Relaxed structures from a DFT study of these cases:
- an O vacancy with 2 N in place of 2 O beside it near the interface of amorphous Al2O3 on monolayer MoS2
- an O vacancy near the interface of amorphous Al2O3 on monolayer MoS2

They can include metastable forms and reference structures, such as a clean host or a free molecule. Learned potentials proposed many of the starting structures, and made any amorphous part.

A periodic cell (Al60H8Mo16N2O91S32, charge -2), relaxed in r2SCAN+rVV10:
209
Lattice="12.6898 0 0 0 10.9897 0 0 0 19.6064" pbc="T T T"
S 5.325 10.045 1.444
S 3.675 1.754 1.53
S 6.846 1.779 1.538
S 10.012 1.775 1.548
S 2.077 4.489 1.521
S 5.255 4.526 1.534
S 8.43 4.535 1.535
S 11.598 4.507 1.531
S 0.474 7.243 1.519
S 9.99 7.282 1.538
S 8.426 10.017 1.547
S 11.555 10.012 1.53
S 0.474 1.76 1.617
S 3.647 7.283 1.554
S 6.828 7.272 1.552
S 2.101 9.954 1.567
Mo 2.092 0.83 3.093
Mo 5.271 0.814 3.087
Mo 11.579 0.82 3.113
Mo 8.424 0.859 3.096
Mo 0.508 3.618 3.119
Mo 3.669 3.591 3.083
Mo 6.853 3.621 3.094
Mo 10.009 3.618 3.095
Mo 2.029 6.3 3.083
Mo 5.238 6.345 3.097
Mo 11.581 6.344 3.077
Mo 8.421 6.356 3.097
Mo 0.407 9.058 3.081
Mo 6.816 9.132 3.098
Mo 10.022 9.116 3.113
Mo 3.836 9.173 3.085
S 3.677 1.751 4.628
S 10.012 1.785 4.644
S 5.247 4.514 4.647
S 11.592 4.539 4.643
S 0.474 7.24 4.638
S 3.634 7.288 4.623
S 6.83 7.274 4.649
S 2.092 9.938 4.581
S 0.503 1.751 4.656
S 6.838 1.778 4.65
S 2.103 4.508 4.664
S 8.431 4.532 4.657
S 10.008 7.264 4.655
S 8.42 10.02 4.663
S 11.599 10.007 4.685
S 5.315 10.051 4.737
H 2.064 10.697 6.543
H 7.893 7.429 6.751
H 8.76 1.413 6.919
H 3.209 2.317 7.318
O 11.357 3.362 7.315
O 2.255 2.66 7.375
O 2.241 10.947 7.473
O 10.633 9.143 7.555
O 9.266 1.389 7.737
O 8.226 7.246 7.651
O 12.304 0.595 7.822
O 4.748 2.098 7.793
N 1.018 5.386 7.937
O 0.822 8.825 7.906
Al 11.002 1.839 7.963
O 6.758 4.592 8.034
O 4.029 4.879 8.009
Al 1.268 1.356 8.201
Al 2.374 4.237 8.247
Al 12.077 9.814 8.216
Al 9.771 7.915 8.313
Al 5.362 3.641 8.39
Al 12.338 4.288 8.379
Al 1.088 7.108 8.439
O 2.87 7.652 8.442
O 4.53 9.954 8.435
Al 2.56 9.453 8.489
Al 7.137 6.133 8.635
O 5.654 7.206 8.571
Al 5.176 0.661 8.683
Al 4.075 6.448 8.78
O 6.836 1.085 9.153
O 0.423 2.767 9.215
Al 8.587 1.386 9.428
Al 5.507 8.778 9.36
O 2.227 1.148 9.685
O 10.605 1.859 9.742
N 10.043 7.105 9.797
O 11.562 4.617 9.935
O 2.726 3.86 9.986
O 0.225 7.267 9.992
O 12.013 9.905 10.015
O 5.325 3.449 10.204
O 9.277 10.896 10.164
O 6.854 9.36 10.264
O 2.118 9.705 10.252
O 7.474 6.199 10.364
O 4.805 0.631 10.473
O 3.796 6.165 10.525
Al 1.715 2.592 10.571
Al 11.462 6.27 10.64
O 8.018 2.521 10.69
Al 11.732 2.957 10.734
Al 11.017 0.19 10.777
Al 3.089 0.206 10.937
Al 6.201 1.927 10.874
O 4.608 8.609 10.864
Al 0.539 8.803 10.907
Al 4.04 4.458 11.096
Al 8.179 10.035 11.181
Al 8.943 7.074 11.294
O 12.374 1.194 11.387
Al 3.427 7.558 11.614
O 0.561 3.283 11.794
Al 6.798 5.605 11.85
Al 5.586 9.936 11.77
O 9.13 8.765 11.906
O 7.004 0.159 12.029
O 2.544 1.688 12.076
Al 8.813 3.096 12.119
O 10.556 3.386 12.095
O 10.217 6.13 12.11
O 1.759 7.897 12.094
O 12.562 5.684 12.257
O 5.276 4.963 12.38
O 12.073 8.449 12.359
O 3.888 10.391 12.392
O 10.524 10.773 12.518
O 5.817 2.27 12.645
O 2.889 4.331 12.579
O 7.669 4.283 12.701
Al 0.681 1.6 12.83
O 7.742 6.764 12.788
Al 1.018 4.443 13.084
Al 10.953 4.869 13.081
Al 0.464 7.145 13.116
Al 10.535 9.064 13.064
O 8.765 1.766 13.244
O 6.184 8.995 13.184
O 4.021 7.136 13.263
O 1.35 0.029 13.647
Al 7.035 1.219 13.647
Al 3.188 2.689 13.619
Al 10.287 1.034 13.712
Al 6.031 3.792 13.757
Al 3.092 10.776 13.845
Al 3.474 5.556 13.956
O 11.977 1.532 14.083
O 1.455 2.84 14.116
Al 8.121 5.673 14.121
O 1.618 5.846 14.119
Al 4.919 8.343 14.184
O 12.191 4.33 14.317
O 9.633 4.715 14.314
O 4.268 3.871 14.544
O 9.463 8.584 14.511
O 3.705 1.242 14.619
O 12.155 7.134 14.673
O 6.826 2.575 14.849
O 6.561 5.22 14.817
Al 7.504 9.107 14.784
O 6.947 10.862 14.824
O 3.66 9.463 14.898
O 11.678 9.742 14.907
Al 0.249 10.932 15.025
O 9.771 0.424 15.237
Al 12.581 2.801 15.385
O 6.043 8.228 15.517
Al 0.048 5.618 15.67
O 3.773 5.993 15.694
O 8.464 6.502 15.751
Al 10.093 7.123 15.813
Al 12.557 8.354 15.985
O 1.186 9.574 16.035
Al 10.057 9.794 16.046
Al 9.883 4.323 16.053
O 0.523 1.248 16.222
O 10.798 2.802 16.253
Al 4.089 1.38 16.369
Al 4.264 4.398 16.435
O 10.997 5.656 16.389
O 8.271 9.595 16.446
O 0.659 4.089 16.501
Al 2.887 9.504 16.488
Al 6.974 2.713 16.616
Al 7.049 5.453 16.599
O 0.993 6.947 16.648
Al 9.844 1.379 16.712
Al 7.072 10.97 16.677
O 3.302 2.892 16.775
O 8.303 4.083 16.793
O 10.922 8.331 16.782
O 5.73 1.265 16.881
O 5.844 4.053 17.041
Al 2.706 6.622 16.986
O 3.011 0.158 17.165
O 8.149 1.41 17.162
Al 5.581 8.052 17.211
O 3.651 8.136 17.31
O 10.59 10.968 17.489
Al 1.963 3.715 17.595
Al 1.373 0.749 17.665
O 6.297 6.603 17.676
O 5.971 9.745 17.72
O 2.949 5.123 17.86
H 11.349 10.796 18.08
O 0.395 10.63 18.528
O 1.495 2.307 18.562
H 5.63 10.099 18.556
H 1.041 2.282 19.442
H 0.648 10.244 19.373

A periodic cell (Al60H8Mo16N2O91S32), relaxed in r2SCAN+rVV10:
209
Lattice="12.6898 0 0 0 10.9897 0 0 0 19.6064" pbc="T T T"
S 3.684 1.655 1.524
S 6.856 1.656 1.53
S 10.025 1.654 1.538
S 2.085 4.404 1.543
S 5.27 4.4 1.523
S 8.441 4.402 1.527
S 11.618 4.401 1.527
S 3.687 7.142 1.522
S 6.854 7.147 1.531
S 0.51 7.151 1.513
S 10.017 7.156 1.525
S 2.108 9.891 1.537
S 5.27 9.896 1.53
S 8.439 9.896 1.531
S 11.581 9.893 1.548
S 0.48 1.667 1.607
Mo 2.103 0.743 3.088
Mo 5.268 0.74 3.086
Mo 8.436 0.736 3.089
Mo 11.598 0.727 3.11
Mo 0.503 3.508 3.123
Mo 3.684 3.486 3.084
Mo 6.856 3.489 3.088
Mo 10.03 3.497 3.09
Mo 2.096 6.24 3.085
Mo 5.266 6.225 3.085
Mo 8.443 6.23 3.085
Mo 11.612 6.239 3.07
Mo 0.495 8.976 3.076
Mo 3.694 8.968 3.085
Mo 6.856 8.983 3.087
Mo 10.017 8.977 3.102
S 3.685 1.653 4.638
S 6.851 1.657 4.649
S 10.022 1.665 4.643
S 5.267 4.396 4.647
S 11.604 4.436 4.646
S 3.683 7.142 4.648
S 6.851 7.147 4.635
S 10.031 7.142 4.646
S 0.504 7.151 4.639
S 2.091 9.877 4.609
S 5.269 9.898 4.646
S 0.508 1.655 4.663
S 2.107 4.42 4.654
S 8.441 4.403 4.652
S 8.433 9.896 4.659
S 11.611 9.881 4.66
H 2.102 10.718 6.589
H 7.959 7.288 6.704
H 8.712 1.447 6.938
O 11.37 3.36 7.258
H 3.21 2.304 7.357
O 2.245 2.64 7.387
O 2.287 10.95 7.513
O 8.281 7.097 7.596
O 9.252 1.445 7.73
O 4.742 2.095 7.744
O 10.412 9.312 7.718
O 12.284 0.593 7.807
O 6.739 4.528 7.928
N 0.989 5.397 7.88
O 0.761 8.847 7.891
Al 10.996 1.857 7.964
O 3.996 4.884 7.991
Al 1.222 1.357 8.221
Al 2.337 4.244 8.24
O 2.85 7.645 8.325
Al 11.979 9.803 8.252
Al 5.331 3.64 8.372
Al 12.299 4.318 8.357
Al 1.048 7.12 8.403
O 4.697 9.925 8.4
O 5.678 7.154 8.493
Al 2.579 9.421 8.468
Al 7.153 6.048 8.568
Al 9.341 8.259 8.572
Al 5.189 0.664 8.65
Al 4.079 6.477 8.73
O 6.848 1.062 9.133
O 0.4 2.812 9.199
Al 5.808 8.767 9.222
Al 8.606 1.421 9.429
O 7.559 9.021 9.46
O 2.075 1.105 9.742
O 10.595 1.932 9.725
N 10.006 7.224 9.81
O 11.527 4.671 9.911
O 2.708 3.873 9.974
O 0.226 7.276 9.976
O 12.091 9.951 10.05
O 5.324 3.499 10.193
O 2.302 9.604 10.248
O 9.349 10.954 10.172
O 7.475 6.087 10.306
O 4.704 0.781 10.39
O 3.799 6.268 10.492
Al 1.675 2.619 10.576
Al 11.403 6.34 10.598
O 7.988 2.527 10.681
Al 11.698 3.017 10.734
Al 11.045 0.206 10.811
Al 6.179 1.911 10.83
O 5.007 8.642 10.841
Al 3.087 0.241 10.912
Al 0.541 8.784 10.917
Al 8.18 9.922 10.891
Al 4.01 4.521 11.065
Al 8.894 7.054 11.265
O 12.334 1.258 11.416
Al 3.49 7.739 11.53
O 6.928 10.911 11.68
O 0.541 3.327 11.792
Al 6.776 5.548 11.793
O 9.015 8.767 11.886
Al 5.533 9.906 12.004
O 2.53 1.703 12.091
Al 8.791 3.09 12.109
O 10.522 3.428 12.095
O 10.188 6.176 12.118
O 1.777 7.952 12.091
O 12.541 5.722 12.264
O 12.047 8.445 12.346
O 5.247 4.955 12.375
O 3.838 10.349 12.374
O 10.569 10.733 12.539
O 5.91 2.182 12.644
O 2.865 4.365 12.556
O 7.639 4.263 12.715
O 7.677 6.747 12.724
Al 0.658 1.637 12.847
Al 10.445 9.008 12.96
Al 0.996 4.493 13.074
Al 10.931 4.913 13.076
Al 0.469 7.179 13.114
O 8.755 1.71 13.194
O 4.036 7.199 13.191
O 6.168 8.994 13.349
Al 3.151 2.718 13.617
O 1.331 0.053 13.686
Al 10.292 0.997 13.71
Al 7.079 1.311 13.753
Al 6.026 3.826 13.752
Al 3.471 5.608 13.878
Al 3.064 10.777 13.854
O 11.962 1.56 14.111
O 1.431 2.881 14.118
Al 8.092 5.716 14.098
O 1.623 5.889 14.108
O 12.172 4.382 14.322
O 9.602 4.757 14.312
Al 4.892 8.263 14.305
O 4.262 3.894 14.517
O 9.483 8.618 14.505
O 3.705 1.25 14.601
O 12.178 7.207 14.686
O 6.535 5.271 14.817
Al 7.487 9.132 14.824
O 6.955 10.911 14.828
O 6.84 2.654 14.886
O 3.625 9.456 14.916
O 11.702 9.823 15.049
Al 0.243 0.028 15.076
O 9.749 0.473 15.258
Al 12.557 2.867 15.389
O 3.808 6.082 15.628
O 6.039 8.254 15.62
Al 0.035 5.684 15.667
O 8.434 6.572 15.727
Al 10.075 7.184 15.805
Al 9.87 4.38 16.049
Al 12.548 8.425 16.011
Al 10.074 9.846 16.069
O 1.182 9.665 16.201
O 0.539 1.339 16.251
Al 4.098 1.425 16.348
O 10.789 2.863 16.268
Al 4.271 4.453 16.379
O 10.98 5.717 16.377
O 0.643 4.154 16.502
Al 2.905 9.546 16.526
O 8.271 9.642 16.46
Al 7.047 5.527 16.604
Al 7.087 0.037 16.695
Al 9.837 1.442 16.719
Al 6.975 2.79 16.656
O 3.308 2.936 16.732
O 1.006 7.009 16.654
O 8.297 4.156 16.818
O 10.902 8.362 16.82
O 5.732 1.313 16.89
Al 2.723 6.673 16.937
O 5.83 4.121 17.048
O 3.051 0.204 17.201
O 8.144 1.475 17.188
Al 5.605 8.1 17.306
O 3.67 8.176 17.358
O 10.561 0.051 17.538
Al 1.974 3.76 17.54
Al 1.395 0.785 17.664
O 2.972 5.168 17.797
O 6.336 6.65 17.756
O 5.999 9.815 17.783
H 11.352 10.926 18.096
H 5.468 10.277 18.442
O 1.548 2.365 18.561
O 0.386 10.852 18.711
H 0.547 9.942 18.965
H 1.029 2.362 19.389

A periodic cell (Al60H8Mo16N2O91S32, charge +1, net moment 1 μB), relaxed in r2SCAN+rVV10:
209
Lattice="12.6898 0 0 0 10.9897 0 0 0 19.6064" pbc="T T T"
S 3.629 1.639 1.52
S 6.799 1.638 1.525
S 9.967 1.638 1.534
S 2.03 4.393 1.534
S 5.215 4.385 1.517
S 8.381 4.388 1.522
S 11.559 4.39 1.52
S 0.45 7.139 1.512
S 3.631 7.128 1.517
S 6.796 7.134 1.527
S 9.956 7.143 1.529
S 2.049 9.876 1.54
S 5.216 9.878 1.53
S 8.381 9.877 1.533
S 11.522 9.879 1.548
S 0.424 1.65 1.595
Mo 2.046 0.731 3.085
Mo 5.212 0.724 3.082
Mo 8.378 0.72 3.086
Mo 11.542 0.715 3.107
Mo 0.446 3.494 3.111
Mo 3.628 3.472 3.077
Mo 6.798 3.471 3.084
Mo 9.973 3.483 3.082
Mo 2.038 6.227 3.08
Mo 5.211 6.211 3.08
Mo 8.377 6.215 3.084
Mo 11.555 6.224 3.069
Mo 0.436 8.961 3.078
Mo 3.637 8.952 3.081
Mo 6.798 8.962 3.09
Mo 9.957 8.965 3.105
S 3.631 1.641 4.632
S 6.793 1.641 4.646
S 9.965 1.652 4.636
S 2.05 4.405 4.644
S 5.21 4.381 4.641
S 8.383 4.385 4.646
S 11.548 4.419 4.636
S 0.447 7.135 4.637
S 3.628 7.126 4.644
S 6.787 7.127 4.643
S 9.968 7.124 4.644
S 2.036 9.865 4.608
S 5.21 9.881 4.644
S 0.454 1.645 4.656
S 8.373 9.883 4.659
S 11.554 9.871 4.659
H 2.148 10.739 6.573
H 8.737 1.457 6.929
H 8.787 6.717 6.885
H 3.219 2.32 7.342
O 11.363 3.384 7.271
O 2.258 2.661 7.382
O 2.311 10.962 7.505
O 9.269 1.442 7.727
O 4.763 2.11 7.737
O 8.381 7.061 7.692
O 12.3 0.608 7.815
O 10.416 9.333 7.766
O 6.771 4.533 7.931
N 1.007 5.412 7.888
O 0.773 8.858 7.896
Al 11.007 1.871 7.961
O 4.024 4.909 7.981
Al 1.244 1.373 8.211
Al 2.364 4.265 8.228
O 2.873 7.666 8.327
Al 12.001 9.825 8.254
Al 5.348 3.654 8.352
Al 12.322 4.327 8.352
Al 1.074 7.133 8.4
O 4.75 9.937 8.405
O 5.723 7.167 8.527
Al 2.578 9.436 8.462
Al 5.21 0.68 8.642
Al 7.16 6.047 8.58
Al 9.265 8.387 8.609
Al 4.106 6.499 8.725
O 6.869 1.057 9.135
O 0.406 2.832 9.201
Al 5.846 8.79 9.234
Al 8.618 1.418 9.423
O 7.638 8.998 9.479
O 2.101 1.129 9.728
O 10.605 1.936 9.727
O 11.515 4.701 9.896
N 10.076 7.304 9.853
O 2.728 3.889 9.963
O 0.254 7.294 9.982
O 12.094 9.941 10.054
O 5.352 3.527 10.176
O 2.306 9.636 10.239
O 9.372 10.942 10.152
O 7.591 6.094 10.31
O 4.727 0.808 10.385
O 3.833 6.278 10.485
Al 1.694 2.636 10.568
O 8.003 2.535 10.67
Al 11.715 3.019 10.725
Al 11.544 6.309 10.696
Al 11.068 0.223 10.802
Al 6.187 1.945 10.814
O 5.052 8.646 10.849
Al 3.111 0.267 10.905
Al 0.594 8.812 10.919
Al 8.247 9.926 10.955
Al 4.029 4.531 11.057
O 12.371 1.267 11.39
Al 8.92 7.055 11.366
Al 3.538 7.729 11.54
O 6.969 10.878 11.701
O 0.552 3.346 11.78
Al 6.813 5.542 11.779
O 9.178 8.76 11.869
Al 5.557 9.906 12.027
O 2.547 1.72 12.079
Al 8.797 3.092 12.102
O 10.536 3.414 12.101
O 10.23 6.126 12.075
O 1.825 7.962 12.083
O 12.58 5.737 12.243
O 12.095 8.445 12.34
O 5.279 4.963 12.354
O 3.862 10.363 12.365
O 2.889 4.37 12.545
O 10.573 10.783 12.524
O 5.928 2.189 12.632
O 7.663 4.275 12.718
O 7.705 6.754 12.732
Al 0.675 1.646 12.832
Al 1.023 4.494 13.071
Al 10.934 4.889 13.098
Al 0.527 7.182 13.119
Al 10.578 9.092 13.093
O 8.747 1.727 13.196
O 4.069 7.19 13.195
O 6.184 8.979 13.366
Al 3.165 2.721 13.611
O 1.335 0.063 13.65
Al 10.293 1.042 13.702
Al 7.078 1.322 13.766
Al 6.029 3.835 13.752
Al 3.068 10.781 13.841
Al 3.487 5.608 13.883
O 11.967 1.576 14.087
O 1.443 2.889 14.108
Al 8.082 5.722 14.126
O 1.647 5.9 14.082
O 12.186 4.389 14.314
O 9.607 4.785 14.323
Al 4.893 8.263 14.323
O 4.268 3.902 14.511
O 9.446 8.623 14.517
O 3.71 1.253 14.592
O 12.185 7.183 14.658
O 6.522 5.283 14.816
Al 7.472 9.142 14.847
O 6.944 10.921 14.836
O 6.837 2.668 14.889
O 3.619 9.457 14.901
O 11.665 9.783 14.881
Al 0.227 -0.001 15.028
O 9.753 0.479 15.239
Al 12.558 2.857 15.382
O 3.803 6.084 15.633
O 6.028 8.271 15.643
Al 0.013 5.676 15.68
O 8.407 6.579 15.749
Al 10.04 7.191 15.834
Al 12.544 8.399 15.971
Al 9.859 4.384 16.065
O 1.151 9.646 16.087
Al 10.046 9.853 16.052
O 0.508 1.309 16.225
Al 4.082 1.422 16.346
O 10.779 2.866 16.25
Al 4.256 4.455 16.39
O 10.964 5.73 16.387
O 0.629 4.146 16.499
Al 2.863 9.544 16.499
O 8.259 9.656 16.474
Al 7.02 5.531 16.621
O 0.992 6.999 16.64
Al 7.068 0.045 16.711
Al 9.835 1.44 16.712
Al 6.964 2.793 16.661
O 3.29 2.936 16.724
O 8.283 4.164 16.82
O 10.912 8.39 16.779
O 5.719 1.321 16.892
Al 2.71 6.675 16.938
O 5.818 4.123 17.05
O 3.011 0.201 17.171
O 8.141 1.479 17.182
Al 5.575 8.112 17.325
O 3.636 8.188 17.347
O 10.581 0.039 17.489
Al 1.962 3.764 17.544
Al 1.368 0.799 17.652
O 2.961 5.168 17.795
O 6.298 6.654 17.764
O 5.982 9.824 17.799
H 11.348 10.868 18.073
H 5.473 10.277 18.482
O 1.524 2.368 18.556
O 0.355 10.779 18.599
H 0.644 10.132 19.245
H 0.992 2.366 19.376

A periodic cell (Al60H8Mo16N2O91S32, charge +3, net moment 1 μB), relaxed in r2SCAN+rVV10:
209
Lattice="12.6898 0 0 0 10.9897 0 0 0 19.6064" pbc="T T T"
S 4.397 1.117 1.508
S 7.579 1.124 1.508
S 10.757 1.125 1.527
S 2.825 3.883 1.511
S 5.994 3.874 1.492
S 9.172 3.874 1.509
S 12.336 3.882 1.524
S 1.228 6.636 1.526
S 4.404 6.623 1.496
S 7.583 6.615 1.502
S 10.751 6.629 1.525
S 2.808 9.366 1.531
S 5.985 9.365 1.506
S 9.171 9.37 1.508
S 1.234 1.111 1.577
S 12.326 9.357 1.559
Mo 7.575 8.456 3.048
Mo 2.827 0.206 3.09
Mo 5.987 0.208 3.061
Mo 9.161 0.209 3.068
Mo 12.325 0.205 3.096
Mo 1.247 2.971 3.077
Mo 4.413 2.958 3.055
Mo 7.576 2.965 3.055
Mo 10.75 2.963 3.079
Mo 2.824 5.715 3.061
Mo 5.986 5.702 3.051
Mo 9.169 5.7 3.068
Mo 12.338 5.714 3.079
Mo 4.409 8.444 3.067
Mo 1.229 8.45 3.099
Mo 10.737 8.451 3.09
S 1.228 1.14 4.623
S 4.416 1.131 4.62
S 7.57 1.133 4.612
S 10.735 1.134 4.634
S 2.843 3.891 4.603
S 5.992 3.876 4.609
S 9.158 3.873 4.622
S 12.349 3.882 4.612
S 1.239 6.612 4.641
S 4.415 6.617 4.618
S 7.57 6.623 4.598
S 10.743 6.616 4.641
S 2.833 9.355 4.638
S 5.995 9.365 4.615
S 9.139 9.369 4.62
S 12.323 9.364 4.647
H 1.874 10.885 6.556
H 7.987 7.234 6.721
H 8.542 1.478 6.903
O 11.139 3.533 7.234
H 3.08 2.485 7.31
O 2.097 2.827 7.332
O 2.113 0.136 7.46
O 10.493 9.366 7.51
O 9.086 1.534 7.696
O 8.161 7.309 7.681
O 12.157 0.794 7.773
O 4.541 2.272 7.751
O 0.67 9.036 7.843
Al 10.807 1.997 7.92
O 6.57 4.769 8.001
O 3.836 5.055 7.994
N 0.823 5.563 7.974
Al 1.112 1.535 8.19
Al 11.942 10.03 8.2
Al 2.246 4.328 8.289
Al 9.554 8.237 8.298
Al 5.189 3.801 8.382
Al 12.08 4.398 8.36
Al 0.945 7.388 8.425
O 2.711 7.817 8.379
O 4.381 10.106 8.434
Al 2.474 9.648 8.489
O 5.509 7.372 8.608
Al 4.994 0.839 8.672
Al 6.956 6.28 8.661
Al 3.92 6.624 8.791
O 6.652 1.263 9.101
O 0.262 2.991 9.149
Al 8.395 1.56 9.405
Al 5.373 8.956 9.405
O 2.041 1.344 9.676
O 10.425 2.068 9.692
N 9.925 7.447 9.846
O 11.354 4.85 9.883
O 0.064 7.441 9.946
O 2.502 4.065 10.009
O 11.836 10.068 9.987
O 9.109 0.083 10.14
O 5.108 3.621 10.177
O 1.96 9.888 10.221
O 6.761 9.479 10.263
O 4.615 0.826 10.447
O 7.442 6.351 10.351
O 3.592 6.358 10.516
Al 1.499 2.765 10.586
O 7.813 2.689 10.672
Al 11.375 6.445 10.731
Al 10.842 0.363 10.774
Al 11.506 3.141 10.751
Al 2.916 0.408 10.945
Al 5.997 2.105 10.871
O 4.458 8.784 10.902
Al 0.396 8.998 10.915
Al 3.851 4.656 11.116
Al 8.026 10.233 11.212
O 12.206 1.393 11.333
Al 8.741 7.304 11.42
Al 3.27 7.724 11.658
O 0.338 3.493 11.764
Al 6.655 5.768 11.82
Al 5.404 10.104 11.842
O 9.02 8.973 11.928
O 6.809 0.32 12.034
O 10.033 6.277 12.033
O 2.342 1.888 12.063
Al 8.591 3.261 12.114
O 10.332 3.579 12.077
O 1.588 8.086 12.082
O 12.386 5.891 12.219
O 5.123 5.155 12.319
O 11.884 8.614 12.301
O 3.707 10.604 12.409
O 10.347 0 12.502
O 5.626 2.453 12.633
O 2.685 4.547 12.589
O 7.481 4.466 12.718
Al 0.471 1.787 12.828
O 7.548 6.951 12.792
Al 0.8 4.633 13.075
Al 10.71 5.048 13.097
Al 0.281 7.342 13.118
O 8.547 1.947 13.25
O 5.98 9.157 13.239
Al 10.429 9.309 13.166
O 3.811 7.292 13.334
O 1.143 0.223 13.64
Al 2.972 2.878 13.605
Al 10.072 1.229 13.713
Al 6.82 1.409 13.669
Al 5.849 3.988 13.72
Al 2.885 10.98 13.862
Al 3.183 5.755 14.031
O 11.762 1.732 14.057
O 1.238 3.043 14.088
O 1.37 6.056 14.115
Al 7.874 5.887 14.171
Al 4.691 8.532 14.235
O 11.966 4.532 14.284
O 9.408 4.967 14.326
O 4.086 4.056 14.496
O 9.231 8.8 14.546
O 11.911 7.331 14.629
O 3.462 1.456 14.654
O 6.709 0.068 14.844
O 6.31 5.421 14.845
Al 7.263 9.298 14.831
O 11.485 9.908 14.781
O 6.607 2.783 14.855
O 3.404 9.648 14.916
Al 0.013 0.156 15.002
O 9.57 0.599 15.236
Al 12.359 3.014 15.368
O 5.799 8.402 15.567
Al 12.509 5.834 15.66
O 3.417 6.039 15.839
O 8.214 6.734 15.781
Al 9.856 7.338 15.824
Al 12.327 8.554 15.936
Al 9.678 4.536 16.062
O 0.903 9.832 16.129
Al 9.776 9.993 16.088
O 0.281 1.461 16.198
O 10.578 3.007 16.227
Al 4.186 4.498 16.276
Al 3.834 1.604 16.411
O 10.776 5.881 16.394
O 0.442 4.302 16.454
Al 2.631 9.694 16.504
O 8.008 9.798 16.495
Al 6.783 2.93 16.62
O 0.743 7.194 16.608
Al 6.821 0.199 16.69
Al 9.617 1.591 16.693
Al 6.849 5.684 16.653
O 3.108 3.178 16.836
O 8.104 4.304 16.808
O 10.713 8.567 16.764
O 5.486 1.49 16.906
O 5.668 4.265 17.094
Al 2.401 6.787 17.131
O 2.763 0.366 17.206
O 7.925 1.617 17.158
O 3.393 8.322 17.343
Al 5.33 8.258 17.258
O 10.331 0.194 17.513
Al 1.099 0.946 17.646
Al 1.717 3.996 17.609
O 5.696 9.981 17.736
O 6.092 6.832 17.751
H 11.122 0.076 18.073
O 2.353 5.459 18.234
H 5.1 10.47 18.313
O 1.2 2.535 18.538
O 0.109 10.966 18.675
H 0.197 10.018 18.776
H 0.567 2.639 19.261
